Computed values

Zr5CoPt2 (space group Pbam) was studied in DFT (r2SCAN), where its heat of formation equals -0.6 eV atom⁻¹. VMo5Ge2 (space group P-4m2) was studied in DFT (r2SCAN), where its heat of formation equals -0.2 eV atom⁻¹. Within r²SCAN+rVV10, Cs2Re2S5 (space group R-3c) is found to have a heat of formation of -0.9 eV atom⁻¹. Mo2AlB2 (space group P4/mbm) was studied in DFT (r2SCAN), where its heat of formation equals -0.5 eV atom⁻¹. Within r²SCAN+U, Mg3FeCr8O16 (space group P1) is found to have a heat of formation of -2.5 eV atom⁻¹. Hf4NiPd (space group P4/mcc) was studied in DFT (r2SCAN), where its heat of formation equals -0.4 eV atom⁻¹. Within r²SCAN+rVV10, Ba2N2Se (space group C2/c) is found to have a heat of formation of -1.4 eV atom⁻¹. Within DFT (r2SCAN), TiV2P (space group Cmcm) is found to have a heat of formation of -0.8 eV atom⁻¹.